[r2SCAN] H at the bcc Mo Σ13 (431)[-111] symmetric tilt boundary, 1.01 nm² per solute atom (remark: this method missed its lab check): segregation energy at the most stable site, relative to an interstitial site in bulk Mo (negative = favorable segregation) = -0.78 eV